DFT results

| Formula | Symmetry | Functional | Result |
|---|---|---|---|
| ordered Sn$_{0.5}$Ge$_{0.5}$O$_2$ | Cmmm, no. 65 | DFT-r2SCAN | electric field gradient V$_{zz}$ at Sn -2.90 ×10²¹ V/m²; asymmetry parameter of the electric field gradient at Sn 0.50; electric field gradient V$_{zz}$ at Ge 4.19 ×10²¹ V/m²; asymmetry parameter of the electric field gradient at Ge 0.16; magnitude of the Ge quadrupole coupling constant 19.9 MHz; highest-frequency Ge NQR line 3.31 MHz |
| Cs$_5$RbF$_6$ | C2/m, no. 12 | r2SCAN with spin–orbit coupling | E$_g$ (r2SCAN+SOC) 6.13 eV |
| L21 Co$_2$MnGe | - | DFT-r2SCAN | PDOS(E$_F$) of cobalt 3d orbitals per eV per atom of Co 0.31; PDOS(E$_F$) of manganese 3d orbitals per eV per atom of Mn 0.34; PDOS(E$_F$) of germanium 4s orbitals per eV per atom of Ge 0.022; PDOS(E$_F$) of germanium 4p orbitals per eV per atom of Ge 0.16 |
| CdPaF6 | Fm-3m | DFT-r2SCAN | hull distance 75 meV per atom; cohesive energy 5.05 eV atom⁻¹; ρ 4.39 g/cc; DFT+SOC formation energy -3.462 eV atom⁻¹ |
| C$_6$H$_2$K$_2$N$_2$O$_4$ | Pnma, no. 62 | DFT-HSE06 | calculated minimum direct energy gap 3.83 eV; calculated fundamental gap including spin–orbit effects 3.83 eV |
| Ti3VCo2 | P4/mmm | DFT-r2SCAN | V atomic magnetic moment μ(V) 1.40 μ_B; Co atomic magnetic moment μ(Co) -1.29 μ_B |
| La3P2Se | P-3m1 | r2SCAN+rVV10 | bulk elastic modulus 77 GPa |
| RuCuAl$_2$ | P4/mmm, no. 123 | DFT-r2SCAN | average QTAIM atomic volume of Ru 23.4 Å³; average QTAIM atomic volume of Cu 16.6 Å³; average QTAIM atomic volume of Al 6.2 Å³ |